Calculated properties

formula, system, method, remark, result
O vacancy in a stack of monoclinic HfO2(010) sandwiched between W(110) electrodes, "monoclinic HfO2 region, 9.7 Å away from the last atomic plane of the electrode at interface 1, bonded to 3×Hf, 9.4×10¹³ cm⁻²", r2SCAN meta-GGA, one site in one model; not checked against measurements, E_f at the electrode's EF (O2 molecule reference) 6.82 eV; ΔE_scav for O from this site to an interstitial position in the bulk-like part of the electrode (< 0 favourable) 7.11 eV; energy change on moving this site's O atom to the closer interface (negative if energetically favorable) 1.75 eV
Al on Si's site in a stack of amorphous SiO2 between TiN(001) electrodes with 1.7 more O per nm², "2.1 Å from the electrode's outer plane at interface 1, at a site bonded to 1 N + 3 O, 8.6×10¹³ per cm²", r2SCAN meta-GGA, one site in one model; not checked against measurements, formation energy at the electrode's Fermi level (against fcc Al and Si) -1.48 eV
H on O's site in a stack of monoclinic HfO2(010) between TiN(001) electrodes with 7.5 more O per nm², "2.0 Å from the electrode's outer plane at interface 1, at a site bonded to 1 Hf + 1 Ti, 9.4×10¹³ per cm²", LAK, one site in one model; the defect moves or rebonds away from this site; includes a wider rearrangement of the stack; not checked against measurements, "formation energy with EF at the electrode Fermi level, relative to H2 and O2 molecules 2.29 eV"
substitutional H_O in a TiN(111)/o-Hf0.5Zr0.5O2/TiN(111) stack, "distance to the outermost electrode plane 0.9 Å, interface 1, neighbours: 3 Ti, 1 Zr, sheet density 6.3×10¹³ cm⁻²", HSE06 hybrid DFT, one site in one model; includes a false magnetism of the electrode; far spins add noise; not checked against measurements, "formation energy with EF at the electrode Fermi level, relative to H2 and O2 molecules 4.76 eV"
Al on Zr's site in a stack of orthorhombic Hf0.5Zr0.5O2 between W(001) electrodes with 6.0 more O per nm², "8.1 Å from the electrode's outer plane at interface 1, in the orthorhombic Hf0.5Zr0.5O2, at a site bonded to 7 O, 7.5×10¹³ per cm²", r2SCAN meta-GGA, one site in one model; not checked against measurements, "E_f at the electrode Fermi level, relative to fcc Al and hcp Zr 2.22 eV"
Ta vacancy in a stack of monoclinic HfO2(001) between TaN(001) electrodes, "electrode termination layer at interface 1, bonded to 4 N and 1 O atoms, sheet density 7.5×10¹³/cm²", r2SCAN meta-GGA, one site in one model; includes another atom's leaving its site; includes a wider rearrangement of the stack; not checked against measurements, formation energy at the electrode's Fermi level (against bcc Ta) -0.50 eV
N on O's site in a stack of amorphous HfO2 and amorphous SiO2 between TiN(001) electrodes with 1.7 more O per nm², "2.1 Å from the electrode's outer plane at interface 2 (with the amorphous SiO2), at a site bonded to 1 Si + 1 Ti, 8.6×10¹³ per cm²", GGA-PBEsol, one site in one model; not checked against measurements, "formation energy with EF at the electrode Fermi level, relative to N2 and O2 molecules 3.83 eV"
Al_Zr substitution in the TiN(001)/amorphous ZrO2/TiN(001) sandwich containing 5.2 extra O per nm², "within the amorphous ZrO2 layer, d = 8.4 Å from the electrode's outermost plane, interface 1, 6 O neighbours, 8.6×10¹³ cm^-2", HSE06 hybrid DFT, one site in one model; includes a wider rearrangement of the stack; a hybrid's energy for a metal is a doubtful reference; not checked against measurements, "E_f at the electrode Fermi level, relative to fcc Al and hcp Zr 1.77 eV"
H interstitial in an Pt(111)/amorphous SiO2/Pt(111) stack, "d = 1.7 Å from the electrode's outermost plane, interface 1, 9.9×10¹³ cm^-2", LAK, one site in one model; run without spin; not checked against measurements, E_f at the electrode's EF (H2 molecule reference) -0.60 eV
nitrogen vacancy in a TaN(001)/a-Al2O3/TaN(001) electrode stack, "electrode termination layer at interface 1, bonded to 1 Al and 5 Ta atoms, sheet density 8.0×10¹³/cm²", LAK, one site in one model; includes a wider rearrangement of the stack; not checked against measurements, E_f at the electrode's EF (N2 molecule reference) 2.42 eV
interstitial H in a stack of monoclinic HfO2(001) between Ti3AlC(001) electrodes, "4.1 Å inside the electrode from interface 1, 7.5×10¹³ per cm²", HSE06 hybrid DFT, one site in one model; run without spin; not checked against measurements, E_f at the electrode's EF (H2 molecule reference) 0.02 eV
N on O's site in a stack of amorphous Al2O3 between Ru(0001) electrodes, "1.4 Å from the electrode's outer plane at interface 1, at a site bonded to 2 Al + 1 Ru, 10.5×10¹³ per cm²", HSE06 hybrid DFT, one site in one model; the defect moves or rebonds away from this site; run without spin; not checked against measurements, "formation energy with EF at the electrode Fermi level, relative to N2 and O2 molecules 2.31 eV"
"interstitial F in a stack of amorphous SiO2 sandwiched between W(110) electrodes, with an excess of 1.8 O per nm²", "d = 1.6 Å from the electrode's outermost plane, interface 1, 8.8×10¹³ cm^-2", r2SCAN meta-GGA, one site in one model; not checked against measurements, E_f at the electrode's EF (F2 molecule reference) -4.02 eV
"O vacancy in an O-enriched stack of amorphous Al2O3 between Mo(110) electrodes, 6.2 extra O per nm²", "within the amorphous Al2O3 layer, d = 3.9 Å from the electrode's outermost plane, interface 2, 3 Al neighbours, 8.9×10¹³ cm^-2", LAK, one site in one model; includes a wider rearrangement of the stack; not checked against measurements, E_f at the electrode's EF (O2 molecule reference) 5.79 eV; ΔE_scav for O from this site to an interstitial position in the bulk-like part of the electrode (< 0 favourable) 4.76 eV; energy change on moving this site's O atom to the closer interface (negative if energetically favorable) 1.73 eV
"N in place of O in the a-Al2O3 stack between W(110) electrodes, with an added 6.2 O/nm²", "within the amorphous Al2O3 layer, d = 8.8 Å from the electrode's outermost plane, interface 1, 3 Al neighbours, 8.8×10¹³ cm^-2", HSE06 hybrid DFT, one site in one model; includes another atom's leaving its site; includes a wider rearrangement of the stack; a lone defect's would differ; not checked against measurements, "formation energy with EF at the electrode Fermi level, relative to N2 and O2 molecules 3.39 eV"
substitutional Al at the Hf site in amorphous HfO2 between two Pt(111) electrodes, "within the amorphous HfO2 layer, d = 3.1 Å from the electrode's outermost plane, interface 1, 6 O neighbours, 9.9×10¹³ cm^-2", r2SCAN meta-GGA, one site in one model; not checked against measurements, "E_f at the electrode Fermi level, relative to fcc Al and hcp Hf 2.28 eV"